Calculated properties

When a La substitutional on Y (La_Y) in tetragonal CaYSn2 [P4/mmm, No. 123] (10% La) is calculated with r2SCAN+SOC, the electronic density of states near the Fermi level (within about 0.4 eV) is 0.574 states/eV per atom.